DFT results

Task: estimate the RPBE on r2SCAN geometries result for Ru migration by the vacancy mechanism in NbN (space group P-6m2) (on N's site, paired with a vacancy of N, rich limits set by the pure elements or spontaneous vacancies, ignoring other compounds) (remark: the same calculation in r2SCAN missed its lab check; may not be converged with the cell's size; a lower path may be missing; diffusion in real samples may be far faster).
Answer: activation energy of diffusion with equilibrium vacancies (Nb-rich) 3.16 eV and activation energy of diffusion with equilibrium vacancies (N-rich) 5.07 eV

Q: What does HSE06 on r2SCAN geometries give for an In atom (neighbours O at 2.05, 2.10, 2.14, 2.25 and 2.29 Å; H at 1.97 Å; nearest metal Ga at 2.96 Å; 1.97 Å from the defect) at an O vacancy holding two H (charge 0; as two H on metals; the missing O was bonded to 3 In and 1 Zn; nearest metals Zn at 1.9 Å, In at 2.2 Å, In at 2.2 Å, In at 2.3 Å and Ga at 3.1 Å) in amorphous phase of InGaZnO4 (3 K/ps quench) (remark: such values missed their lab check, which had only other elements; a learned potential made the glass)?
A: The quadrupole coupling C_Q of ¹¹⁵In is -163 MHz and the field-gradient asymmetry η is 0.31.